DFT results

[DFT-r2SCAN] Fe5 Ni4 (space group I4/mmm): misfit strain for the best symmetry-preserving match to Ge(001) = 7.2 %, smallest commensurate supercell area on Ge(001) with at most 2% strain = 97 Å², epitaxial strain on Ge(001) (best simple symmetry-preserving lattice match) = 7.2 %, lattice mismatch strain with Ge(001) at the best simple match = 7.2 %
[HSE06 + spin-orbit coupling] Si0.5625Ge0.34375Sn0.09375–Ge heterointerface on a (001) Si0.0625Ge0.9375 substrate: conduction band offset Ec(Ge) − Ec(Si0.5625Ge0.34375Sn0.09375) = 0.254 eV, valence band offset Ev(Si0.5625Ge0.34375Sn0.09375) − Ev(Ge) = -0.332 eV, calculated bandgap of Si0.5625Ge0.34375Sn0.09375 = 0.789 eV, calculated bandgap of Ge = 0.712 eV